ScWC2 (space group P63/mmc) was studied in PET-OMat-S (machine-learned potential), where its volume equals 11.2 Å³/atom.